DFT results

Al3Nb (space group I4/mmm), interstitial O next to a vacancy of Al, vacancy on the 4d Al site, D022 structure / r²SCAN (remark: not checked against measurements) / formation energy above that of the most favorable O site, at the Al-rich extreme where the formation energy of a native defect falls to zero 3.96 eV / formation energy above that of the most favorable O site, at the Nb-rich extreme where the formation energy of a native defect falls to zero 0.91 eV / ΔE_f relative to the most stable O site (midpoint chemical potentials) 1.77 eV
Ta2Si (ditantalum silicide) (space group I4/mcm), complex of oxygen in an interstitial position and a tantalum vacancy (O_i–V_Ta) / RPBE (remark: not checked against measurements) / formation energy above that of the most favorable O site, at the Ta-rich extreme where the formation energy of a native defect falls to zero 3.52 eV / formation energy above that of the most favorable O site, at the Si-rich extreme where the formation energy of a native defect falls to zero 0.76 eV / ΔE_f relative to the most stable O site (midpoint chemical potentials) 1.71 eV